DFT results

glassy As2Se3, one Ar atom, at one cell's bottleneck, centred 2.2 Å from the nearest atom of the undisturbed glass, closest contact Ar to As 2.95 Å, at the transition state by r2SCAN+rVV10 (remark: a learned potential made the glass; the top is approximate, as no saddle converged) -> q_Bader(Ar) -0.05 e, maximum atomic displacement of the glass 1.51 Å, host strain energy 0.78 eV
Ir [Fm-3m, cubic], argon in an interstitial position, most stable site, Ar next to 4 Ir by r2SCAN meta-GGA -> Ar Bader charge -0.11 e, Bader atomic volume of argon 10.2 Å^3
hydrogenated silicon-rich silicon nitride (SRN, a-SiN:H, H atomic fraction 13%) represented by Si52N56H16, one Ar atom, at one cell's lowest site, centred 2.47 Å from the nearest atom of the undisturbed glass, closest contact Ar to H 2.62 Å, at rest by r2SCAN+rVV10 (remark: the glass is a bond-switching model) -> q_Bader(Ar) -0.03 e, maximum atomic displacement of the glass 0.17 Å, host strain energy 0.04 eV
WC [P-6m2, hexagonal], argon in an interstitial position, another low site, Ar takes a site of C and pushes that atom out, Ar next to 6 W and 3 C, host C displaced off the lattice sites, 0.43 Å from the nearest ideal C site by r2SCAN meta-GGA -> Ar Bader charge -0.40 e, Bader atomic volume of argon 10.9 Å^3
TiSi2 [Cmcm, orthorhombic], Ar bound to the Ti vacancy, Ar next to 10 Si and 2 Ti by r2SCAN meta-GGA -> Ar Bader charge -0.32 e, Bader atomic volume of argon 14.3 Å^3